First-principles data

r2SCAN predicts that Ni2IrGe (P4/mmm) has an unscreened Drude plasma frequency ħω_p of 3.44 eV, a minimum unscreened ħω_p over polarizations of 3.11 eV, a ħω of the lowest plasmon of 18.63 eV, a −ε<sub>1</sub>/ε<sub>2</sub> at 633 nm of 0.10, a solar absorptance at zero transmittance of 37 % and a visible light transmittance of a 10 nm film of 16 %.